{"compound": "Nb1 O4 Rb3", "space_group": "I-42m, #121", "method": "LDA", "volume [Å3/atom]": 22.6}
{"compound": "Gd1 H1 O1", "space_group": "R-3m, #166", "system": "under biaxial strain of +3% in the (0001) plane", "method": "HSE06", "hole conductivity effective mass (directional harmonic mean) [m0]": 0.788, "maximum local spin moment [μB]": 6.848}
{"compound": "Cl1 Sb1 Te1", "space_group": "P3m1, #156", "method": "r²SCAN+D3(BJ)", "c33 [GPa]": 28.42, "c44 [GPa]": 11.14, "ν_VRH": 0.259}
{"compound": "Ag2 In1 Sb1", "space_group": "P4/mmm, #123", "method": "PBEsol", "formation energy per atom [eV per atom]": 0.16}
{"compound": "Cr1 Mo1 Ru6", "space_group": "P-6m2, #187", "method": "PBEsol", "volume [Å3/atom]": 13.3}
{"compound": "As4 Ba1 Ca1 Mn4", "space_group": "Pm, #6", "system": "under biaxial strain of +2% in the (001) plane, other dimensions fixed", "method": "PBEsol+DMFT", "theoretical band gap [eV]": 0.00}
{"compound": "Al1 Mn1", "space_group": "Pm-3m, #221", "system": "-1.5% axial strain in the [111] direction", "method": "TM", "volume [Å3/atom]": 12.4}
{"compound": "ordered InP0.25Sb0.75", "space_group": "I222, #23", "method": "PET-OMat-S (machine-learned potential)", "Hill shear modulus [GPa]": 21.32, "VRH Young's modulus [GPa]": 56.09, "ν_VRH": 0.315, "polycrystalline longitudinal sound velocity [km s⁻¹]": 3.436, "transverse wave speed c_T in a polycrystalline solid [km s⁻¹]": 1.785, "θ_D from elastic constants [K]": 199.4}
{"compound": "Cd2HgSSe2", "space_group": "P-3m1", "method": "PET-OMAD-S (machine-learned potential)", "remark": "without LO-TO splitting", "highest phonon wavenumber at q = 0 (without LO–TO splitting) [1/cm]": 206}
{"compound": "Cr3 Rh13", "space_group": "Amm2, #38", "system": "pressure: 16 GPa", "method": "WC", "average DOS within approximately ±0.4 eV of the Fermi level [states/eV per atom]": 1.084, "spin polarization around the Fermi energy [%]": 7.69}
{"compound": "C3 Hf4 S1", "space_group": "Cmmm, #65", "method": "PBEsol", "average DOS within approximately ±0.2 eV of the Fermi level [states/eV per atom]": 0.233, "Hill shear modulus [GPa]": 156.7, "VRH Young's modulus [GPa]": 381.3, "ν_VRH": 0.217, "polycrystalline longitudinal sound velocity [km s⁻¹]": 5.963, "transverse wave speed c_T in a polycrystalline solid [km s⁻¹]": 3.586}
{"compound": "Hg1 Mg2 S2 Te1", "space_group": "P3m1, #156", "method": "PET-OMAD-S (machine-learned potential)", "formation energy per atom [eV per atom]": -0.85}
{"compound": "Au4 Rh1", "space_group": "Immm, #71", "method": "vdW-DF-cx", "average DOS within approximately ±0.2 eV of the Fermi level [states/eV per atom]": 0.844}
{"compound": "Co3 Cs2 Cu1 F12", "space_group": "R-3m, #166", "method": "PBE+U", "maximum local spin moment [μB]": 3.130}
{"compound": "MgZn3Se4", "space_group": "C2/m", "method": "HSE06", "theoretical band gap [eV]": 1.03}
{"compound": "CHBr3", "space_group": "P63, #173", "system": "pressure: 8 GPa", "method": "HSE06+D3", "lattice parameter a [Å]": 5.787, "c-axis length [Å]": 6.086, "density [g/cc]": 4.756, "average nearest-neighbor distance [Å]": 1.569}